Computed values

Within DD-PBE0, a molecule of N$_2$ occupying an interstice of a low-density amorphous InGaZnO$_4$ network (mass density 4.75 g/cm³) (E$_F$ = E$_C$, N$_2$ gas reference, site bordering a void, molecular N$_2$ for q = 0, one N without metal bonds, the other with N–Zn bond length 2.39 Å) (remark: a learned potential made the glass; not checked against measurements; without dispersion; one site in one model) is found to have an energy of formation for charge state 0 of -0.11 eV.
Within r²SCAN+rVV10//rev-vdW-DF2, IrH(PF3)2 adsorbed on Ir(111) (remark: the same calculation in rev-vdW-DF2 missed its lab check; some starts fell apart, so it may be short-lived) is found to have a ΔE$_{form}$ (ref. Ir(s), HF(g), PH$_3$(g), H$_2$(g)) of -6.32 eV.